Simulation summary

Task: estimate the DFT-r2SCAN result for the La-Cu-Zn-Al compound La₂CuZnAl₆ (P4mm, tetragonal).
Answer: EFG V_zz (Cu) 0.56 ×10²¹ V/m², asymmetry parameter η of the Cu EFG tensor 0.00, Cu quadrupolar coupling constant C_Q (absolute value) 2.98 MHz, Cu NQR frequency ν_NQR (highest line) 1.49 MHz, EFG V_zz (Zn) 0.17 ×10²¹ V/m² and asymmetry parameter η of the Zn EFG tensor 0.00

Task: estimate the r²SCAN+U+rVV10 result for Ca₃MnBr₂Cl₆ (C2/m, monoclinic).
Answer: EFG V_zz (Mn) -1.88 ×10²¹ V/m², asymmetry parameter η of the Mn EFG tensor 0.61, Mn quadrupolar coupling constant C_Q (absolute value) 15.0 MHz, Mn NQR frequency ν_NQR (highest line) 4.22 MHz, EFG V_zz (Br) 9.10 ×10²¹ V/m² and asymmetry parameter η of the Br EFG tensor 0.96